Simulation summary

Compound  System  Method  Force pulling the Mo back (at 104.78 fs) [eV/Å]  Force pulling the Mo back (at 131.78 fs) [eV/Å]  Force pulling the Mo back (at 164.77 fs) [eV/Å]  Force pulling the Mo back (at 203.77 fs) [eV/Å]
molybdenum (110) with 0.5 monolayer of adsorbed oxygen in threefold hollow sites, forming a (2×1) superstructure  recoil ejection of Mo from the surface, out-of-plane outward kick to Mo, recoil energy 11.75 eV, surface bonds 10 Mo-Mo and 2 Mo-O, 1.12 Å below the highest atom, 1.12 nm² cell, T 0 K, one MD run  r2SCAN molecular dynamics  1.67  1.18  0.55  0.16